{"formula": "YAlGe", "sg": "No. 139", "xc": "DFT (r2SCAN)", "mean density of states in a window of roughly ±0.4 eV centred on E_F [states/eV per atom]": 0.391}